Calculated properties

Compound & System & Theory & Remark & Quadrupole coupling C_Q of ⁷¹Ga [MHz] & Field-gradient asymmetry η \\
\hline
amorphous Ga-Zn-O with Ga:Zn = 5:1 & Ga atom (with a share of the trapped electrons; neighbours O at 1.85, 1.97 and 2.01 Å; nearest metal Ga at 2.51 Å; 1.44 Å from the defect) at an O vacancy (charge 0; the missing O was bonded to 3 Ga; nearest metals Ga at 1.3 Å, Ga at 1.4 Å, Ga at 3.0 Å, Ga at 3.2 Å and Ga at 3.5 Å) & LAK on r2SCAN geometries & such values missed their lab check; a learned potential made the glass; includes a lasting rearrangement of the glass & 27.5 & 0.84 \\